Simulation summary

With r2SCAN meta-GGA, we obtain for an In atom (with a share of the trapped electrons; neighbours O at 2.18, 2.19, 2.20 and 2.46 Å; nearest metal Zn at 2.54 Å; 3.93 Å from the defect) at interstitial H (charge -1; as a hydroxyl; nearest metals Zn at 2.3 Å, Zn at 2.5 Å, In at 2.6 Å, In at 2.6 Å and In at 2.8 Å) in amorphous In-Zn oxide (In:Zn = 1:2) (remark: a learned potential made the glass; it may ionize in a larger cell; metals trap two of the electrons, and in HSE06 such forms are almost never as stable as charge +1; includes a lasting rearrangement of the glass) a gain of s electrons in the atom's sphere (relative to the same atom without the defect) of 0.18.